Simulation summary

## NaGeON (space group Pca21, No. 29)
r²SCAN results
ρ: 4.03 g/cm3
E_hull (compound itself excluded from the hull): -38 meV per atom
E_coh per atom: 4.33 eV per atom

## LiCeBi2 (space group P4/nmm, No. 129)
r²SCAN results
ρ: 8.35 g/cm3
E_hull (compound itself excluded from the hull): -19 meV per atom
E_coh per atom: 3.35 eV per atom
total density of states (TDOS) at E_F: 0.34 per eV per atom

## Zr3TiCdAl2 (space group Pmmm, No. 47)
r²SCAN results
ρ: 5.96 g/cm3
E_coh per atom: 4.63 eV per atom
total density of states (TDOS) at E_F: 0.58 per eV per atom

## MgIn2Se4 (space group P21/m)
r²SCAN results
ρ: 4.80 g/cm3
E_hull (compound itself excluded from the hull): 26 meV per atom
E_coh per atom: 3.28 eV per atom

## Sn2C8(P2O7) (space group P1, No. 1)
r2SCAN+rVV10 results
ρ: 3.06 g/cm3
E_hull (compound itself excluded from the hull): 39 meV per atom
E_coh per atom: 6.21 eV per atom
total density of states (TDOS) at E_F: 0.01 per eV per atom

## Bi2InTe3Cl3 (space group P31m)
r2SCAN+rVV10 results
ρ: 5.93 g/cm3
E_hull (compound itself excluded from the hull): 19 meV per atom
E_coh per atom: 2.91 eV per atom

## BeAl2S4 (space group Fd-3m, No. 227)
r2SCAN+rVV10 results
ρ: 2.78 g/cm3
E_hull (compound itself excluded from the hull): 4 meV per atom
E_coh per atom: 4.63 eV per atom

## Ag2FeTeO6 (space group P1, No. 1)
r²SCAN results
ρ: 6.38 g/cm3
E_hull (compound itself excluded from the hull): 12 meV per atom
E_coh per atom: 3.88 eV per atom

## Na2ZnSiO4 (sodium zinc orthosilicate) (space group Pc, No. 7)
r²SCAN results
ρ: 3.39 g/cm3
E_coh per atom: 4.80 eV per atom
measured: density = 3.4 g/cm³ (single crystal)

## CsAuHg (space group F-43m)
GGA-PBE results
ρ: 6.66 g/cm3
E_hull (compound itself excluded from the hull): 54 meV per atom
E_coh per atom: 1.54 eV per atom

## Rb2ZrO3 (rubidium zirconate) (space group Cmcm, No. 63)
r2SCAN+rVV10 results
ρ: 4.47 g/cm3
E_hull (compound itself excluded from the hull): -45 meV per atom
E_coh per atom: 5.41 eV per atom

## BaAc2Si2O8 (space group R-3, No. 148)
r²SCAN results
ρ: 7.07 g/cm3
E_coh per atom: 6.62 eV per atom